First-principles data

According to GGA-PBEsol, a 2D slab of ordered Sn0.5Ge0.5Se (+0.8% uniaxial strain in its plane, at right angles to a shortest lattice vector) (remark: without LO-TO splitting) has a highest zone-center phonon frequency of 224 cm-1. According to GGA-PBE, ordered Ta0.5Nb0.5P (space group C2, No. 5) (-0.5% biaxial strain in the (010) plane) has a lattice constant a of 4.704 Å, a lattice constant b of 11.46 Å, a lattice constant c of 7.433 Å, a density of 8.794 g/cm³, a mean distance to the nearest neighbour of 2.534 Å and a shortest distance from Nb to its first shell of neighbours of 2.533 Å. According to GGA-PBEsol, CuPSe2 (space group R3m, No. 160) (remark: doubtful) has a density of states within about 0.2 eV of the Fermi level of 0.103 states/eV per atom. At the GGA-PBE level, Cd3ZnSe4 (space group Cm) shows a density of 5.330 g/cm³, a mean distance to the nearest neighbour of 2.590 Å, a lattice constant a of 15.90 Å, a lattice constant b of 4.281 Å, a lattice constant c of 14.87 Å and a β of the conventional cell of 117.8 °. According to vdW-DF2, Pb2ScPS6 (space group Fm-3m, No. 225) (at 8 GPa) has a density of states within about 0.2 eV of the Fermi level of 0.524 states/eV per atom. At the GGA-PBE level, YVCoAu intermetallic (space group Amm2, No. 38) (at 10 GPa) shows a density of states within about 0.2 eV of the Fermi level of 0.713 states/eV per atom and a mean Fermi velocity of 2.180 10⁵ m/s. According to r2SCAN meta-GGA, Ge2VO4 (space group P42/mbc, No. 135) has a calculated gap between filled and empty bands at the mesh's k-points, which can be wider than the band gap (0 if under 0.1 eV) of 0.54 eV. At the WC level, YPtIn intermetallic (space group P-62m, No. 189) shows a density of states within about 0.2 eV of the Fermi level of 0.666 states/eV per atom. At the MACE-MPA-0 (machine-learned potential) level, CuAgH2O2 (space group P-4m2, No. 115) shows a formation energy of -0.52 eV/atom. According to optB86b-vdW, Ba3SrSi8 (space group Cmmm) (remark: doubtful: it includes the strain energy of another functional's geometry) has a formation energy of -0.37 eV/atom. At the SCAN level, HfMoTiN3 (hafnium molybdenum titanium nitride) (space group P3m1, No. 156) (remark: doubtful: it includes the strain energy of another functional's geometry) shows a formation energy of -1.36 eV/atom. According to GW (G0W0@PBE), WMoS3Se (space group P3m1) (-1.2% biaxial strain in the (0001) plane) has a calculated band gap of 1.39 eV. At the RPBE level, CaZrCd4Sb4 (calcium zirconium cadmium antimonide) (space group P2/m, No. 10) shows a volume of 29.1 Å³/atom. At the GGA-PBE level, CaY intermetallic (space group Pm-3m, No. 221) (-3% uniaxial strain along [110]) shows a density of 3.020 g/cm³, a mean distance to the nearest neighbour of 3.570 Å, a shortest distance from Ca to its first shell of neighbours of 3.570 Å, a longest distance from Ca to its first shell of neighbours of 3.606 Å and a mean transverse strain of 1.234 %. According to DFT-LDA, fluorite-type CoSi2 (space group Fm-3m) (-1.2% uniaxial strain along [111]) has a density of states within about 0.2 eV of the Fermi level of 0.331 states/eV per atom, a mean Fermi velocity of 7.628 10⁵ m/s, an energy relative to the unstrained cell of 1.507 meV/atom and a uniaxial stress, positive in tension of -3.260 GPa. According to r2SCAN+SOC, WTiS4 (tungsten titanium sulfide) (space group Imma, No. 74) (remark: doubtful: the average over energy may be far from the value at the Fermi level itself, and can even change the other way) has a density of states within about 0.4 eV of the Fermi level of 0.477 states/eV per atom.